First-principles data

PBEsol gives β-SiC a relative energy E_rel (reference: P3m1 structure) of 1.22 meV per atom. PBEsol gives VTaGe₂ (Pmm2, #25) a ρ_calc of 10.24 g/cm^3, a nearest-neighbor distance averaged over all atoms of 2.620 Å, a lattice constant a of 3.088 Å, a lattice parameter b of 4.025 Å, a cell parameter along the c axis of 4.922 Å and a ⟨d⟩ from the V site to its 12 NNs of 2.789 Å. PW91 gives W₆PtAl (Pm3̄, #200) a near-Fermi-level density of states (DOS, window half-width ≈ 0.2 eV) of 0.438 states/eV per atom. EAM (force field) gives PtNi5 (P2/m) an atomic volume of 11.3 Å3/atom.